DFT results

Crystal & Symmetry & Functional & Result \\
\hline
NaBaYBr6 & P-31c & r²SCAN+rVV10 shifted to the HSE06 gap & refractive index at 589 nm (across c) 1.80; refractive index at 589 nm (along c) 1.79 \\
V2O5 & Pnma & r²SCAN+rVV10 & electron mass within layers 2.6 m_e; electron density of states mass 11 m_e; effective density of conduction states at 300 K 9.3e+20 per cm³; distance to the next conduction band 0.00 eV; hole mass 3.2 m_e; hole mass within layers 3.1 m_e \\
Y$_4$RhGa$_{12}$ & #229 & r2SCAN & mean Bader charge (Y) 1.55 e; mean Bader charge (Rh) -0.97 e; mean Bader charge (Ga) -0.44 e \\
RbMnI2Br & I4cm & r²SCAN+U+rVV10 & hole mass (in the ab plane) 0.79 m_e \\
FeNiPt$_2$ & #123 & r2SCAN & sizes of spin moments (with spin-orbit coupling, Fe) 3.28 μB; sizes of spin moments (with spin-orbit coupling, Ni) 0.92 μB; sizes of spin moments (with spin-orbit coupling, Pt) 0.38 μB; net spin moment (with spin-orbit coupling) 4.77 μB per formula unit \\
Sc$_2$Pd$_2$Al$_3$ & #12 & r2SCAN & mean Bader charge (Sc) 1.56 e; mean Bader charge (Pd) -2.85 e; mean Bader charge (Al) 0.86 e \\
Pd$_2$USi$_2$ & I4/mmm, no. 139 & r2SCAN & states at the Fermi level 0.66 per eV per atom \\
Hg·NH$_3$ & #39 & r²SCAN+rVV10 & states at Fermi level with spin-orbit coupling 0.05 per eV per atom \\